DFT results

BaHf₄(PO₄)₆ [R3̄, rhombohedral] by DFT (r2SCAN) -> field gradient Vzz (Ba) -22.2 ×10²¹ V/m², field gradient's asymmetry (Ba) 0.00, quadrupole coupling size (Ba) 127 MHz, highest NQR line (Ba) 63.5 MHz, field gradient Vzz (P) 0.80 ×10²¹ V/m², field gradient's asymmetry (P) 0.83
CaCo9Si4 [I4/mcm] by DFT (r2SCAN) -> field gradient Vzz (Ca) 0.91 ×10²¹ V/m², field gradient's asymmetry (Ca) 0.00, quadrupole coupling size (Ca) 0.900 MHz, highest NQR line (Ca) 0.193 MHz, field gradient Vzz (Si) -2.19 ×10²¹ V/m², field gradient's asymmetry (Si) 0.88
RbCu₂Sc₃Te₆ [C2/m, monoclinic] by r²SCAN+rVV10 -> field gradient Vzz (Rb) -2.92 ×10²¹ V/m², field gradient's asymmetry (Rb) 0.86, quadrupole coupling size (Rb) 9.41 MHz, highest NQR line (Rb) 5.26 MHz, field gradient Vzz (Cu) 1.39 ×10²¹ V/m², field gradient's asymmetry (Cu) 0.58
K₃Sr₂RhO₆ [C2/m, monoclinic] by DFT (r2SCAN) -> field gradient Vzz (Sr) 9.58 ×10²¹ V/m², field gradient's asymmetry (Sr) 0.06, quadrupole coupling size (Sr) 70.6 MHz, highest NQR line (Sr) 11.8 MHz, field gradient Vzz (Rh) 13.8 ×10²¹ V/m², field gradient's asymmetry (Rh) 0.07